First-principles data

Within r2SCAN+rVV10, ZnRhBa₂ (R3m) is found to have an exfoliation energy normalised by in-plane area of 34.6 meV/Å^2, an exfoliation energy of 147 meV/atom, a monolayer DOS at E_F of 0.96 per eV per atom, a single-layer work function Φ of 2.82 eV and a single-layer thickness (outermost atoms, center to center) of 4.11 Å. Within r2SCAN with HSE06 band edges, Zr on La's site in cubic La2O3 (Ia-3) (site 8a at 0 0 0) is found to have an unpaired electron count at charge +1 of 0.00 and an unpaired electron count at charge 0 of 1.